First-principles data

DFT-HSE06 run on orthorhombic Sn₂Pb₃Si₃ (Amm2) finished: calculated energy band gap = 0.0 eV
rVV10 run on monoclinic BiCrI₆ (C2) finished: electron effective mass m* = 1.32 m0